Calculated properties

* Hf4PtCu in P4/mmm: DFT-r2SCAN frequency of the lowest Γ-point optical mode (negative values denote imaginary frequencies) 57.92 cm⁻¹
* B2PSb in R3m, [11-20] axis strained uniaxially by -1%: DFT-r2SCAN frequency of the lowest Γ-point optical mode (negative values denote imaginary frequencies) 86.50 cm⁻¹